Computed values

At the GGA-PBEsol level, Ni₄CoSi₁₀ in R-3m, no. 166 (ε_[0001] = +1%, uniaxial) shows a V/N of 12.9 Å³/atom. According to GGA-PBEsol, ZrCu in Pm-3m, no. 221 ((111) biaxial strain, ε = -2%) has a V/N of 16.5 Å³/atom. At the SevenNet-l3i5 (machine-learned potential) level, ZnScInO₄ in R3m, no. 160 ((0001) biaxial strain, ε = +1%) shows a V/N of 13.2 Å³/atom. At the GGA-PBE level, SnHfSr₂O₆ in P4/mmm, no. 123 shows a V/N of 14.1 Å³/atom.